{"formula": "α-cristobalite SiO2(101) surface with 4.9 single silanol groups per nm²", "case": "band of the antisymmetric deformation of CH3 bonded to N (mixed with the umbrella of CH3 bonded to N; 12 modes per cell) at the reacting site after the step La-O-H* + Hf(NMe2)4 → La-O-Hf(NMe2)3* + HNMe2 (earlier: LaCp3 binds at O-H and loses Cp as CpH, then H2O replaces the grafted group's Cp with OH, releasing CpH (twice)), cell area 1.6 nm²", "xc": "r2SCAN+rVV10", "remark": "not checked against measurements; other bonds also changed, which the equation doesn't show; the product may have lower forms", "out-of-plane IR intensity per cell [km/mol]": 20}